First-principles data

SiBZrON glass (18 at.% Si, 12.2 at.% B, 5.7 at.% Zr, 60.9 at.% O and 3.2 at.% N)
functional: r2SCAN with HSE06's shift
remark: a learned potential made the glass
calculated band gap energy by the Tauc method: 5.528 eV
refractive index at 633 nm: 1.616

SiYON glass (27 at.% Si, 10.5 at.% Y, 48.1 at.% O and 14.4 at.% N)
functional: r2SCAN+rVV10
remark: a learned potential made the glass
harmonic phonon specific heat at 500 K: 0.760 J/(g K)
harmonic phonon specific heat at 600 K: 0.805 J/(g K)